DFT results

We ran r²SCAN+rVV10 on MgCd$_3$Br$_8$ (R$\bar{3}$m, no. 166) and found that its E_above_hull is 5 meV atom⁻¹, its crystal binding energy relative to isolated atoms is 2.68 eV per atom and its crystal density is 4.89 g/cm3.

When ZrTiIr2 (P4/mmm) is calculated with DFT (r2SCAN), the magnetic moment per atom is 0.04 μB per atom.

As measured, ZnGa2Te4 (I-4) has a band gap of 1.35 eV (defect chalcopyrite, 298 K, structure assignment uncertain). We ran GW (G₀W₀@r²SCAN) on defect chalcopyrite ZnGa2Te4 (I-4) and found that its computed bandgap is 2.08 eV.

We ran DFT (r2SCAN) on Gd$_2$Zn$_2$SbAsO$_2$ (P4mm, no. 99) and found that its principal EFG component V$_{zz}$ at the O site is -0.25 ×10²¹ V/m², its O-site field-gradient asymmetry parameter is 0.33, its magnitude of C$_Q$(O) is 0.158 MHz and its highest-frequency O NQR line is 0.046 MHz.

When InSnSb$_2$ (R$\bar{3}$m, no. 166) is calculated with r²SCAN+rVV10, the computed band gap with SOC is 0.00 eV.

We ran DFT (r2SCAN) on La$_6$NiZn$_5$ (Immm, no. 71) and found that its real part ε$_1$ of the complex permittivity for 633 nm light is -3.0 and its optical dielectric constant (imaginary part, 633 nm) is 22.

We ran DFT (r2SCAN) on neptunium trihydride (Cmc2$_1$, no. 36) and found that its hole effective mass along the c axis is 23 mₑ, its effective hole mass parallel to b is 26 mₑ and its a-axis hole mass m$_h$,a is 49 mₑ.

We ran r²SCAN+rVV10 on YMnInSe$_3$ (P2$_1$/m, no. 11) and found that its Y 4d PDOS per atom integrated over occupied states is 1.8, its Mn 3d PDOS per atom integrated over occupied states is 5.4, its normalized first moment of the occupied Mn 3d projected density of states about the VBM is -3.13 eV, its In 5s PDOS per atom integrated over occupied states is 1.9, its normalized first moment of the occupied In 5s projected density of states about the VBM is -3.15 eV and its In 5p PDOS per atom integrated over occupied states is 1.0.

We ran DFT (r2SCAN) on LaPd$_4$Si$_{12}$ (Im$\bar{3}$, no. 204) and found that its average partial charge on lanthanum by Bader partitioning is 1.60 e, its average partial charge on palladium by Bader partitioning is -1.10 e and its average partial charge on silicon by Bader partitioning is 0.23 e.

When Er1 In3 Pr2 Te6 (C2/m, monoclinic) is calculated with hybrid DFT (HSE06) (remark: 4f levels left out), the computed smallest direct gap is 0.97 eV.

When Nb$_2$PtAl (P4/mmm, no. 123) is calculated with DFT (r2SCAN), the shortest Nb–Nb distance is 2.72 angstrom and the Pt–Al nearest-neighbor distance is 2.72 angstrom.

When Mg$_3$WN$_3$ (Cmcm, no. 63) is calculated with hybrid DFT (HSE06), the computed bandgap is 0.00 eV.